First-principles data

BiCa3N (space group P63/mmc), (10-10) surface
functional: r²SCAN+rVV10
remark: may be polar
surface energy: 1.05 J/m2

C3Ta5Ti (space group C2/m)
functional: DFT (r2SCAN)
density: 13.18 g/cm³
energy above competing phases: 115 meV/atom
cohesive energy: 8.07 eV/atom
states at Fermi level: 0.42 per eV per atom

C2KNdO6 (space group Pmn21)
functional: r²SCAN+rVV10
energy of formation: -2.34 eV/atom

BiGaMg14 (space group P-6m2)
functional: DFT (r2SCAN)
bulk modulus: 42 GPa

Ca2N2Zn (space group I4/mmm)
functional: Boltzmann equation in r²SCAN
share of the lattice thermal conductivity that is tunnelling between modes at 300 K by the Boltzmann equation in r2SCAN: 1.72 %
ratio of the best direction's lattice thermal conductivity to the worst's at 300 K by the Boltzmann equation in r2SCAN: 1.40
lattice thermal conductivity in its worst direction at 300 K by the Boltzmann equation in r2SCAN: 10.66 W/(m K)
mean width of the phonons, as a share of their frequency, at 300 K by the Boltzmann equation in r2SCAN: 1.44 %
mean lattice thermal conductivity in r2SCAN at 300 K: 12.1 W/(m K)

Ba2IrO5 (space group Pnma)
functional: DFT (r2SCAN)
net moment: 0.00 μB/atom

strontium indate (SrIn2O4) (space group P63)
functional: r²SCANh
net moment: 0.00 μB/atom

Cd5Te4S (space group R3m)
functional: hybrid DFT (HSE06)
calculated least direct gap: 1.11 eV

GaHgSbTe (space group R3m)
functional: Boltzmann equation in r²SCAN+rVV10
share of the lattice thermal conductivity that is tunnelling between modes at 300 K by the Boltzmann equation in r2SCAN: 4.06 %
mean width of the phonons, as a share of their frequency, at 300 K by the Boltzmann equation in r2SCAN: 4.52 %

ordered Cd0.2Zn0.8Se0.8S0.2 (space group Imm2)
functional: AMSET without the carriers' screening of phonons (r²SCAN's bands fitted to HSE06's, with spin-orbit coupling)
share of polar phonons in the pure crystal's scattering of electrons at 900 K: 96 %
ratio of the best axis's peak power factor with electrons at 900 K by AMSET to the worst axis's at that doping: 1.0
peak power factor with electrons at 900 K by AMSET along the best axis: 4.9 μW/(cm K²)
conductivity with 10¹⁹ electrons per cm³ at 900 K by AMSET: 104 S/cm
mobility with 10¹⁹ electrons per cm³ at 900 K by AMSET: 65 cm²/(V s)

Hf3LiN4 (space group I4/mmm)
functional: r²SCAN, from the Fermi surface
mean plasma frequency: 5.00 eV

BIBO (bismuth triborate)
functional: DFT (r2SCAN)
shear modulus: 32 GPa
Young's modulus: 79 GPa

ordered PbTe0.5S0.5 (space group R-3m)
functional: hybrid DFT (HSE06)
energy of formation: -0.49 eV/atom

Mn9O16Zn3 (space group P-4m2)
functional: DFT (r2SCAN)
energy of formation: -2.01 eV/atom

D022-TiGa3 (space group I4/mmm), (112) surface
functional: DFT (r2SCAN)
work function: 4.14 eV

hafnium tin carbide MAX phase, (0001) surface
functional: DFT (r2SCAN)
surface energy: 1.91 J/m2

Ag3ClSe4 (space group R3m)
functional: HSEsol
remark: without LO-TO splitting
top optical phonon: 271 cm-1

RhTiZn (space group P-3m1)
functional: DFT (r2SCAN)
density: 8.30 g/cm³
energy above competing phases: 26 meV/atom
cohesive energy: 4.51 eV/atom
states at Fermi level: 0.46 per eV per atom

O4SnTi (space group Cmmm), gap: HSE06, wavelength: 589, thickness: 500
functional: DFT (r2SCAN)
calculated Kane energy of the transition across the least direct gap: 0.00 eV

BiMg2N (space group R-3m)
functional: hybrid DFT (HSE06)
density: 6.44 g/cm³
energy above competing phases: 16 meV/atom

InAl2N3 (space group P63mc), temperature: 300, mass of: In, mass: 27.0
functional: Boltzmann equation in r²SCAN, with In's mass set to 27
share of the lattice thermal conductivity that is tunnelling between modes at 300 K by the Boltzmann equation in r2SCAN, with one element's mass changed: 0.00 %
share of the heat-carrying phonons' scattering that is by four-phonon collisions at 300 K by the Boltzmann equation in r2SCAN, with one element's mass changed: 3.0 %
free path beyond which half of the heat is carried at 300 K by the Boltzmann equation in r2SCAN, with one element's mass changed: 160.1 nm
lattice thermal conductivity along a at 300 K by the Boltzmann equation in r2SCAN, with one element's mass changed: 129.68 W/(m K)
lattice thermal conductivity along b at 300 K by the Boltzmann equation in r2SCAN, with one element's mass changed: 129.68 W/(m K)
lattice thermal conductivity along c at 300 K by the Boltzmann equation in r2SCAN, with one element's mass changed: 75.73 W/(m K)

CaO6SnTe (space group P312)
functional: hybrid DFT (HSE06)
calculated least direct gap: 4.84 eV
calculated band gap with spin-orbit coupling: 4.58 eV

PbSSc2 (space group R3m)
functional: hybrid DFT (HSE06)
calculated band gap: 0.00 eV

AgGaS4Zn2 (space group I-42m)
functional: hybrid DFT (HSE06)
net moment: 0.00 μB/atom